DFT results

Bi2Ge3O9 (#176); r2SCAN+D3(BJ); m_h* (harmonic average over directions): 1.466 m_e
CaBe2Ge2-type UCo2P2; MACE-MPA-0 (machine-learned potential); G_VRH: 80.87 GPa; isotropic Young's modulus in the Voigt–Reuss–Hill (VRH) scheme: 209.3 GPa; elastic stiffness coefficient c11: 267.0 GPa; elastic stiffness coefficient c12: 103.8 GPa; elastic stiffness coefficient c13: 125.5 GPa; elastic stiffness coefficient c33: 283.6 GPa
TaTiSe4 (P-3m1); LDA; N(E) within ~0.2 eV of E_F: 0.484 states/eV per atom
Cd5S3Te2 (#44), -0.75% isotropic strain within the (010) plane; PBEsol; strain energy per atom: 0.940 meV per atom; average in-plane normal stress (+ tensile, − compressive): -0.584 GPa